crystal & space group & system & method & remark & result \\
\hline
YSiTe$_{3}$ & P$\bar{3}$1m, No. 162 & - & rVV10 & - & directional harmonic mean hole mass ⟨1/m$_{h}$*⟩⁻¹ 0.453 m_e \\
Ta$_{4}$Ru$_{3}$Al(110) surface & P4/mmm, No. 123 & 6.3 Å thick film & HSE06 & - & work function Φ 4.48 eV \\
FrNa$_{2}$SbS$_{4}$ & I$\bar{4}$2m, No. 121 & - & HSE06 & - & theoretical largest spacing between adjacent energy levels near the Fermi level 3.417 eV; theoretical E$_{LUMO}$ − E$_{HOMO}$ 3.417 eV \\
Ir$_{3}$Fe$_{2}$Ni$_{2}$ & Cmcm, No. 63 & - & GAM & doubtful: it includes the strain energy of another functional's geometry & excess enthalpy over a mechanical mixture of I4/mmm Ir$_{3}$Ni$_{4}$ and I4/mmm Ir$_{3}$Fe$_{4}$ -33.13 meV/atom \\
SrNiH$_{6}$ & R$\bar{3}$m, No. 166 & neutral Sr vacancy (V$_\text{Sr}$), cell size N$_{atoms}$ = 32 & r2SCAN & - & average displacement of first-nearest-neighbor atoms away from the defect site 0.033 Å; largest displacement of a host atom 0.243 Å \\
InAlBP$_{3}$(11$\bar{2}$0) surface & P3m1, No. 156 & 3.7 Å thick film & PBEsol & - & theoretical band gap 1.43 eV \\
LaZrNi$_{8}$B$_{2}$ & P6/mmm, No. 191 & neutral B vacancy (V$_\text{B}$), 36-site supercell, all Δμ = 0 relative to the elemental phases & HSE06 & doubtful: it includes the strain energy of another functional's geometry & energy of formation 1.12 eV \\
Nb$_{8}$Ru(101) surface & I4/mmm, No. 139 & 9.2 Å thick film & PBEsol & - & mean density of states in a window of roughly ±0.2 eV centred on E$_{F}$ 1.022 states/eV per atom \\
Cu3ZnTe4 & P-43m & neutral Cu-on-Te antisite, 32-atom cell & r²SCAN+D4 & - & mean density of states in a window of roughly ±0.4 eV centred on E$_{F}$ 0.601 states/eV per atom \\
Rh$_{4}$Co(10$\bar{1}$1) surface & R$\bar{3}$m, No. 166 & 9.2 Å thick film & BEEF-vdW & - & mean density of states in a window of roughly ±0.2 eV centred on E$_{F}$ 1.569 states/eV per atom; spin polarization around the Fermi energy -10.61 %; maximum atom-resolved spin moment 1.823 Bohr magnetons \\
Hf$_{4}$TaMo$_{3}$Ge$_{4}$ & Pm, No. 6 & - & r2SCAN & - & mean density of states in a window of roughly ±0.4 eV centred on E$_{F}$ 0.326 states/eV per atom; excess enthalpy over a mechanical mixture of Pnma HfMoGe and Pnma HfTaGe -23.96 meV/atom \\
InBi2Te4 & R-3m & sheet, 1 layer & HSE06+D3(BJ) & doubtful: it includes the strain energy of another functional's geometry & E$_{form}$ -0.15 eV per atom \\
RuCo$_{2}$Ni$_{3}$Al$_{6}$ & Pmm2, No. 25 & neutral Ni vacancy (V$_\text{Ni}$) (next to 8 Al, 5 Ni and 1 Ru), cell size N$_{atoms}$ = 24 & r2SCAN & doubtful & net magnetic moment of the simulation cell (spin only) 2.281 Bohr magnetons; maximum atom-resolved spin moment 0.895 Bohr magnetons \\
HgGe2S2 & R-3m & (11-20) surface, 5.4 Å film & optB88-vdW & doubtful: it includes the strain energy of another functional's geometry & surface formation energy 0.52 J/m² \\
Co$_{3}$Ga$_{3}$Ge & R$\bar{3}$m, No. 166 & neutral antisite Co on the Ga sublattice (Co$_\text{Ga}$), 28-site supercell, all Δμ = 0 relative to the elemental phases & r²SCAN+rVV10 & - & energy of formation 0.54 eV \\
NbRu$_{3}$(100) surface & I4/mmm, No. 139 & 5.8 Å thick film & HSE03 & - & mean density of states in a window of roughly ±0.2 eV centred on E$_{F}$ 1.029 states/eV per atom \\